Computed values

Calculations on an O atom (bonded to 1 Si at 1.66 Å and 1 Ta at 1.92 Å with an angle of 141°; 2.7 Å from the defect's centre; 2.2 Å into the amorphous SiO2 from the electrode's outer plane) at interstitial N (2.0 Å into the amorphous SiO2 from the electrode's outer plane) in a stack of amorphous SiO2 between TaN(001) electrodes with 4.0 more O per nm² with PBEsol ΔSCF on r²SCAN geometries (remark: atoms' shifts narrowly missed their lab check; one small model of the interface; atoms move off their sites; the oxide's binding energies are probably too high) yield a core-level O 1s binding energy (from the Fermi level, calibrated to one measured line) of 530.73 eV.
Calculations on an O atom (in O2; bonded to O, and to Pt of the surface) of reacted O3 (split into O2 (on Pt) and O (on Pt)) on clean Pt(111) (coverage 0.94 per nm²) with PBEsol ΔSCF on r²SCAN+rVV10 geometries (remark: other products may be lower) yield a core-level O 1s binding energy (from the Fermi level, calibrated to one measured line) of 530.84 eV.
Calculations on an O atom (in C12H10Co2O6; bonded to C, and to Al of the surface; O-C 1.19 Å, O-surface Al 2.02 Å) of reacted dicobalt hexacarbonyl tert-butylacetylene (rearranged) on bare AlN(10-10) (coverage 0.59 per nm²) with PBEsol ΔSCF on r²SCAN+rVV10 geometries (remark: its lab check passed, but had no case like this; other products may be lower; less sure, as electrons probably drifted into a level that the hole pulls down) yield a core-level O 1s binding energy (from the vacuum level of the adsorbate-free surface, calibrated to one measured line) of 538.72 eV.
Calculations on a surface O atom (bonded to H and Si, and to Hf of the adsorbate; 3.3 Å below the adsorbate-free surface's top heavy atom; one of 2 alike) beside intact adsorbed HfF4 on amorphous SiO2 with 2.1 OSiMe3 and 2.1 OH per nm² (coverage 0.69 per nm²) with PBEsol ΔSCF on r²SCAN+rVV10 geometries (remark: its lab check passed, but had no case like this; one small patch, and a learned potential made the glass; the surface is metastable, as it has a lower form) yield a core-level O 1s binding energy (from the vacuum level of the adsorbate-free surface, calibrated to one measured line) of 538.51 eV and a core-level O 1s binding-energy shift (relative to the substrate's own line) of 0.97 eV.
Calculations on a surface O atom (bonded to La, and to C of the adsorbate; 1.8 Å above the adsorbate-free surface's top heavy atom) beside intact adsorbed Mo(CO)6 on clean hexagonal La2O3(0001) (coverage 0.83 per nm²) with r²SCAN ΔSCF on r²SCAN+rVV10 geometries (remark: its lab check passed, but had no case like this; a bond of the surface opens; a little less sure, as it converged slowly) yield a core-level O 1s binding energy (from the vacuum level of the adsorbate-free surface, calibrated to one measured line) of 535.35 eV.
With HSE06 ΔSCF on r²SCAN+rVV10 geometries, we obtain for a surface O atom (bonded to 2 H and Hf; donating an H bond to Cl, donating an H bond to O; 1.2 Å below the adsorbate-free surface's top heavy atom) beside reacted SiMe2Cl2 (split into C2H6ClSi (on O) and Cl (on Hf)) on amorphous HfO2 with 6.7 OH per nm² (coverage 0.84 per nm²) (remark: its lab check passed, but had no case like this; one small patch, and a learned potential made the glass; other products may be lower) a core-level O 1s binding energy (from the vacuum level of the adsorbate-free surface, calibrated to one measured line) of 537.94 eV and a core-level O 1s binding-energy shift (relative to the substrate's own line) of 3.59 eV.
Calculations on an O atom (in O2; bonded to O) of reacted O3 (split into O (on N) and O2 (on Si)) on F- and NH-terminated amorphous Si3N4 (4.3 and 4.3 per nm², respectively) (coverage 0.86 per nm²) with PBEsol ΔSCF on r²SCAN+rVV10 geometries (remark: its lab check passed, but had no case like this; one small patch, and a learned potential made the glass; the surface is metastable, as it has a lower form; other products may be lower; less sure, as electrons probably drifted into a level that the hole pulls down) yield a core-level O 1s binding energy (from the vacuum level of the adsorbate-free surface, calibrated to one measured line) of 536.78 eV.
With r²SCAN ΔSCF, we obtain for an O atom (bonded to 1 Si at 1.64 Å and 2 Hf at 2.08 to 2.20 Å; bonded to the added Si; 4.3 Å into the amorphous HfO2 from the electrode's outer plane) at Si on Hf's site (3.0 Å into the amorphous HfO2 from the electrode's outer plane) in a stack of amorphous HfO2 capacitor with TaN(001) electrodes and 4.8 excess O atoms per nm² (remark: atoms' shifts narrowly missed their lab check; one small model of the interface; the stack has a lower, rebuilt form; includes a wider rearrangement of the stack; the oxide's binding energies are probably too high) a core-level O 1s binding energy (from the Fermi level, calibrated to one measured line) of 531.82 eV.
With PBEsol ΔSCF on r²SCAN+rVV10 geometries, we obtain for a surface O atom (bonded to Ta, and to Al of the adsorbate; 1.2 Å below the adsorbate-free surface's top heavy atom) beside the adsorbed product of the step O-H* + O-AlEt2* → (O)2AlEt* + C2H6 (earlier: AlEt3 monomer binds at O-H and loses Et as C2H6) on amorphous Ta2O5 with 4.7 OH groups/nm² (coverage 0.79 per nm²) (remark: its lab check passed, but had no case like this; one small patch, and a learned potential made the glass; the surface is metastable, as it has a lower form; the product may have lower forms) a core-level O 1s binding energy (from the vacuum level of the adsorbate-free surface, calibrated to one measured line) of 534.75 eV and a core-level O 1s binding-energy shift (relative to the substrate's own line) of -0.59 eV.
Calculations on an O atom (bonded to H and C, and to Ti of the surface; donating an H bond to F) of intact adsorbed iPrOH on fluorine-passivated anatase TiO2(101), 5.2 terminal + 5.2 bridging F per nm² (coverage 0.86 per nm²) with PBEsol ΔSCF on r²SCAN+rVV10 geometries (remark: its lab check passed, but had no case like this) yield a core-level O 1s binding energy (from the vacuum level of the adsorbate-free surface, calibrated to one measured line) of 539.34 eV and a core-level O 1s binding-energy shift (relative to the substrate's own line) of 2.08 eV.
With HSE06 ΔSCF on r²SCAN+rVV10 geometries, we obtain for a surface O atom (bonded to H and Si, and to Hf of the adsorbate; donating an H bond to O; 1.3 Å below the adsorbate-free surface's top heavy atom) beside intact adsorbed Hf(OMe)4 on amorphous Si2N2O surface bearing 1.7 NH2, 3.4 OH and 3.4 NH nm⁻² (coverage 0.85 per nm²) (remark: its lab check passed, but had no case like this; one small patch, and a learned potential made the glass; the surface is metastable, as it has a lower form) a core-level O 1s binding energy (from the vacuum level of the adsorbate-free surface, calibrated to one measured line) of 537.31 eV and a core-level O 1s binding-energy shift (relative to the substrate's own line) of 0.99 eV.
With HSE06 ΔSCF on r²SCAN+rVV10 geometries, we obtain for an O atom (in C7H12HfNO; bonded to H and Hf, and to Zr of the surface) of the adsorbed product of the step O-Hf(C5H5)(NMe2)2* + H2O → O-Hf(C5H5)(NMe2)(OH)* + HNMe2 (earlier: HfCp(NMe2)3 binds at O-H and loses NMe2 as HNMe2) on monoclinic ZrO2(001) hydroxylated to 7.5 bridged OH groups/nm² (coverage 0.93 per nm²) (remark: its lab check passed, but had no case like this; the product may have lower forms) a core-level O 1s binding energy (from the vacuum level of the adsorbate-free surface, calibrated to one measured line) of 536.81 eV and a core-level O 1s binding-energy shift (relative to the substrate's own line) of 1.76 eV.
With RPBE ΔSCF on r²SCAN+rVV10 geometries, we obtain for an O atom (bonded to Mo) of intact adsorbed MoOCl4 on bare Rh(111) (coverage 1.01 per nm²) (remark: its lab check passed, but had no case like this; at best metastable, as a reacted form is lower; a charge-transfer final state, so the main line may lie higher) a core-level O 1s binding energy (from the Fermi level, calibrated to one measured line) of 530.07 eV.
With PBEsol ΔSCF on r²SCAN+rVV10 geometries, we obtain for an O atom (bonded to H and C; accepting an H bond from O, donating an H bond to O) of intact adsorbed acetylacetone (enol) on hydroxylated α-Al2O3(0001), with 5.1 terminal OH and 5.1 bridging OH per nm² (coverage 0.73 per nm²) (remark: a bond of the surface opens) a core-level O 1s binding energy (from the vacuum level of the adsorbate-free surface, calibrated to one measured line) of 539.36 eV and a core-level O 1s binding-energy shift (relative to the substrate's own line) of 2.85 eV.
With r²SCAN ΔSCF on r²SCAN+rVV10 geometries, we obtain for a surface O atom (bonded to 2 Zn, and to Mo of the adsorbate; level with the adsorbate-free surface's top heavy atom) beside intact adsorbed MoF6 on bare wurtzite ZnO(10-10) (coverage 0.75 per nm²) (remark: its lab check passed, but had no case like this; at best metastable, as a reacted form is lower; a bond of the surface opens; less sure, as electrons probably drifted into a level that the hole pulls down) a core-level O 1s binding energy (from the vacuum level of the adsorbate-free surface, calibrated to one measured line) of 536.68 eV, a core-level O 1s binding-energy shift (relative to the substrate's own line) of 1.21 eV and a final-state (screening) part of the O 1s shift (relative to the substrate's own line) of -0.17 eV.
With PBEsol ΔSCF on r²SCAN+rVV10 geometries, we obtain for a surface O atom (bonded to H and Ga, and to Si of the adsorbate; donating an H bond to O; 0.2 Å above the adsorbate-free surface's top heavy atom) beside the adsorbed product of the step O-H* + Si2Cl6 → O-Si(SiCl3)Cl2* + HCl (SiCl3 = trichlorosilyl) on hydroxylated β-Ga2O3(010), with 5.8 terminal OH and 5.8 bridging OH per nm² (coverage 0.73 per nm²) (remark: its lab check passed, but had no case like this; the product may have lower forms) a core-level O 1s binding energy (from the vacuum level of the adsorbate-free surface, calibrated to one measured line) of 537.16 eV and a core-level O 1s binding-energy shift (relative to the substrate's own line) of 1.39 eV.
With PBEsol ΔSCF on r²SCAN+rVV10 geometries, we obtain for an O atom (in CO; bonded to C) of reacted Mo(CO)6 (split into C5MoO5 (on Ni) and CO (on Ni)) on clean Ni(111) (coverage 1.20 per nm²) (remark: its lab check passed, but had no case like this; other products may be lower) a core-level O 1s binding energy (from the Fermi level, calibrated to one measured line) of 530.81 eV.
With RPBE ΔSCF on r²SCAN+rVV10 geometries, we obtain for an O atom (bonded to H and C) of intact adsorbed acetic acid on clean Cu(100) (coverage 0.99 per nm²) a core-level O 1s binding energy (from the Fermi level, calibrated to one measured line) of 533.58 eV.
With HSE06 ΔSCF on r²SCAN+rVV10 geometries, we obtain for a surface O atom (bonded to In, and to W of the adsorbate; 0.6 Å above the adsorbate-free surface's top heavy atom) beside the adsorbed product of the step O-H* + WF6 → O-WF5* + HF on hydroxylated (111)-oriented slab of bixbyite In2O3 with 3.4 bridged OH groups per nm² (coverage 0.56 per nm²) (remark: its lab check passed, but had no case like this; the product may have lower forms; less sure, as electrons probably drifted into a level that the hole pulls down) a core-level O 1s binding energy (from the vacuum level of the adsorbate-free surface, calibrated to one measured line) of 536.44 eV and a core-level O 1s binding-energy shift (relative to the substrate's own line) of 2.62 eV.
With PBEsol ΔSCF on r²SCAN+rVV10 geometries, we obtain for an O atom (in OH; bonded to H, and to In of the surface) of the adsorbed product of the step H2O → OH* + H* (H2O dissociates at a bond to H) on pristine InAs (110) facet (coverage 0.64 per nm²) (remark: its lab check passed, but had no case like this; the product may have lower forms) a core-level O 1s binding energy (from the vacuum level of the adsorbate-free surface, calibrated to one measured line) of 534.54 eV.
Calculations on a surface O atom (bonded to Ga, and to Al of the adsorbate; 0.1 Å below the adsorbate-free surface's top heavy atom) beside the adsorbed product of the step O-H* + AlMe3 → O-AlMe2* + CH4 on GaAs(110), with one OH on each top Ga and one H on each top As (coverage 0.74 per nm²) with PBEsol ΔSCF on r²SCAN+rVV10 geometries (remark: its lab check passed, but had no case like this; the surface is metastable, as it has a lower form; the product may have lower forms) yield a core-level O 1s binding energy (from the vacuum level of the adsorbate-free surface, calibrated to one measured line) of 534.00 eV.
Calculations on an O atom (bonded to 3 Hf at 2.07 to 2.13 Å; 2.3 Å from the defect's centre; 3.7 Å into the monoclinic HfO2(010) from the electrode's outer plane) at an O vacancy (1.7 Å into the monoclinic HfO2(010) from the electrode's outer plane) in a stack of Mo(110)–monoclinic HfO2(010)–Mo(110) junction with O added at an areal density of 5.6 nm⁻² with LAK ΔSCF on r²SCAN geometries (remark: atoms' shifts narrowly missed their lab check; one small model of the interface; the oxide's binding energies are probably too high) yield a core-level O 1s binding energy (from the Fermi level, calibrated to one measured line) of 530.88 eV.
With r²SCAN ΔSCF on r²SCAN+rVV10 geometries, we obtain for an O atom (bonded to C and Ti; one of 4 alike) of intact adsorbed Ti(OMe)4 on OH/H-terminated Si(100)-(2×1) (one of each per dimer, all OH on the same side of the dimer row) (coverage 0.85 per nm²) (remark: its lab check passed, but had no case like this; the surface is metastable, as it has a lower form; at best metastable, as a reacted form is lower) a core-level O 1s binding energy (from the vacuum level of the adsorbate-free surface, calibrated to one measured line) of 535.69 eV.
Calculations on an O atom (in C4H10AlO; bonded to C and Al) of reacted AlMe2(OiPr) (split into C4H10AlO (on Cu and O) and CH3 (on O)) on pristine Cu2O (111) facet (coverage 0.81 per nm²) with HSE06 ΔSCF on r²SCAN+rVV10 geometries (remark: its lab check passed, but had no case like this; another termination may be more stable; the surface is metastable, as it has a lower form; includes a rearrangement of the slab; other products may be lower) yield a core-level O 1s binding energy (from the vacuum level of the adsorbate-free surface, calibrated to one measured line) of 536.11 eV and a core-level O 1s binding-energy shift (relative to the substrate's own line) of 0.44 eV.